{"formula": "Ge6Si3C", "sg": "I-4m2, No. 119", "xc": "GAM", "electronic density of states near the Fermi level (within about 0.4 eV) [states/eV per atom]": 0.049}
{"formula": "intermetallic CrRhPt14", "sg": "P4/mmm, No. 123", "xc": "PBEsol", "electronic density of states near the Fermi level (within about 0.4 eV) [states/eV per atom]": 1.364, "spin polarisation near the Fermi level [%]": 14.41, "highest spin magnetic moment among all atomic sites [Bohr magnetons]": 2.434}
{"formula": "NiBi2", "sg": "Pa-3", "case": "(110) surface, 4.6 Å film", "xc": "LDA", "remark": "doubtful: it includes the strain energy of another functional's geometry", "surface energy [J/m2]": 0.5}
{"formula": "Sc5SbBi4", "sg": "Immm, No. 71", "case": "v_Bi^{×} (site 1 of 2), 30-atom cell", "xc": "PBEsol", "electronic density of states near the Fermi level (within about 0.4 eV) [states/eV per atom]": 0.340}
{"formula": "intermetallic CrPt6Cu", "sg": "Fm-3m, No. 225", "case": "v_Cu^{×}, 32-atom cell", "xc": "PBEsol", "electronic density of states near the Fermi level (within about 0.4 eV) [states/eV per atom]": 1.081, "spin polarisation near the Fermi level [%]": 20.88, "highest spin magnetic moment among all atomic sites [Bohr magnetons]": 2.339}
{"formula": "intermetallic Sr2PdZn3Ga4", "sg": "C222, No. 21", "case": "Pb_Ga (site 2 of 3), 1 in 12", "xc": "WC", "electronic density of states near the Fermi level (within about 0.4 eV) [states/eV per atom]": 0.426}
{"formula": "intermetallic NiCu2Al", "sg": "I-4m2, No. 119", "case": "(100) surface plane, 3.6 Å film", "xc": "PBEsol", "work function φ [eV]": 4.5}
{"formula": "gold cobalt fluoride AuCoF6", "sg": "P-1, No. 2", "xc": "rev-vdW-DF2", "mean atomic volume [Å^3/atom]": 14}
{"formula": "hexagonal Laves phase YRu2", "xc": "r2SCAN+SOC", "electronic density of states near the Fermi level (within about 0.4 eV) [states/eV per atom]": 1.016}
{"formula": "BaSrZrS2Te2", "sg": "Cmcm", "xc": "PBEsol", "E_form [eV atom⁻¹]": -1.7}
{"formula": "intermetallic Fe6CoNi3", "sg": "P4mm, No. 99", "xc": "rev-vdW-DF2", "remark": "doubtful: it includes the strain energy of another functional's geometry", "E_form [eV atom⁻¹]": 0.0}
{"formula": "intermetallic Ir2Ni5Ga", "sg": "Fmmm, No. 69", "xc": "SevenNet-l3i5 (machine-learned potential)", "mean atomic volume [Å^3/atom]": 12}
{"formula": "Hf3ZrTa2W2Si4", "sg": "Pm, No. 6", "xc": "r²SCAN", "E_form [eV atom⁻¹]": -0.7}
{"formula": "intermetallic TiRh3In2", "sg": "P4/mmm, No. 123", "xc": "WC", "electronic density of states near the Fermi level (within about 0.4 eV) [states/eV per atom]": 0.573}
{"formula": "cadmium tin telluride CdSn2Te3", "sg": "I4/mmm, No. 139", "case": "(100) surface plane, 8.8 Å film", "xc": "r2SCAN+SOC", "valence band maximum below the vacuum level [eV]": 4.6}
{"formula": "scandium zirconium oxide Sc3ZrO", "sg": "Cm, No. 8", "case": "v_Zr^{×} (13-fold site), 30-atom cell, from the pure elements", "xc": "HSE06", "remark": "doubtful: it includes the strain energy of another functional's geometry", "defect formation energy [eV]": 2.0}
{"formula": "MgLaPdSi2", "sg": "I-4m2", "case": "(100) surface, 10.4 Å film", "xc": "r²SCAN", "work function φ [eV]": 3.8}
{"formula": "Hf2Ni4ZnAl", "sg": "P-3m1", "case": "(11-20) surface, 10.1 Å film", "xc": "GAM", "work function φ [eV]": 4.2}
{"formula": "Cd3STe2", "sg": "Imm2, No. 44", "case": "(100) surface plane, 11.1 Å film", "xc": "HISS+SOC", "theoretical band gap [eV]": 2.3}
{"formula": "intermetallic WPd5Cu4", "sg": "P4/mmm, No. 123", "xc": "PET-MAD-S 1.6 (machine-learned potential)", "arithmetic mean of the Voigt and Reuss shear moduli [GPa]": 63.46, "isotropic Young's modulus in the Voigt–Reuss–Hill (VRH) scheme [GPa]": 168.7, "c11 [GPa]": 257.8, "c12 [GPa]": 89.62, "c13 [GPa]": 149.8, "c33 [GPa]": 188.1}
{"formula": "yttrium zinc manganese oxide Y2ZnMnO6", "sg": "C2/m, No. 12", "case": "Fe_Mn, 1 in 4", "xc": "PBEsol", "substitution energy [eV]": 1.8}
{"formula": "YScCu", "sg": "I4mm", "case": "(110) surface, 14.1 Å film", "xc": "HSE06", "electronic density of states near the Fermi level (within about 0.2 eV) [states/eV per atom]": 0.755}
{"formula": "intermetallic LaAuCuGa2", "sg": "P4/nmm, No. 129", "case": "(110) surface plane, 8.7 Å film", "xc": "SOGGA", "theoretical band gap [eV]": 0.0}
{"formula": "Mg4BiSbP2O12", "sg": "Amm2", "xc": "SOGGA11", "mean atomic volume [Å^3/atom]": 14}
{"formula": "magnesium ruthenium germanide MgRu2Ge2", "sg": "I4/mmm, No. 139", "case": "Li_Mg, 1 in 5", "xc": "PBEsol+DMFT", "largest paramagnetic-state d-shell local moment at long times [Bohr magnetons]": 0.088, "highest instantaneous on-site magnetic moment of the d electrons [Bohr magnetons]": 1.433}
{"formula": "magnesium beryllium selenide MgBeSe2", "sg": "P3m1, No. 156", "case": "(11-20) surface plane, 9.7 Å film", "xc": "PBEsol", "E_vac − E_CBM [eV]": 2.9}
{"formula": "intermetallic Pt2ZnGa2", "sg": "P-3m1, No. 164", "xc": "PET-MAD-S 1.6 (machine-learned potential)", "arithmetic mean of the Voigt and Reuss shear moduli [GPa]": 50.95, "isotropic Young's modulus in the Voigt–Reuss–Hill (VRH) scheme [GPa]": 136.9, "c11 [GPa]": 199.7, "c12 [GPa]": 106.7, "c13 [GPa]": 112.7, "c33 [GPa]": 260.4}
{"formula": "B2PAs", "sg": "I-42d, No. 122", "case": "(110) surface plane, 8.2 Å film", "xc": "r²SCAN", "surface energy [J/m2]": 1.8}
{"formula": "Ge9Si7", "sg": "Cm, No. 8", "case": "As_Ge (site 8 of 9), 1 in 18", "xc": "GFN1-xTB (tight binding)", "theoretical width of the largest electronic gap close to E_F [eV]": 0.233, "theoretical ε(lowest unoccupied) − ε(highest occupied) [eV]": 0.000}
{"formula": "Ru8GeSi7", "sg": "P4/mmm", "case": "neutral Ru vacancy (next to 8 Si), 32-atom cell, from the pure elements", "xc": "HSE06", "remark": "doubtful: it includes the strain energy of another functional's geometry", "defect formation energy [eV]": 3.2}
{"formula": "zirconium disilicide", "sg": "Cmcm, No. 63", "xc": "HSE06", "electronic density of states near the Fermi level (within about 0.2 eV) [states/eV per atom]": 0.181}
{"formula": "Pb3Sn2Se4Te", "sg": "R3m, No. 160", "xc": "HSE06", "lattice parameter a [Å]": 4.364, "c-axis lattice parameter [Å]": 53.89, "calculated density [g/cm^3]": 7.301, "average nearest-neighbour interatomic distance [Å]": 3.019, "smallest interatomic separation [Å]": 2.961}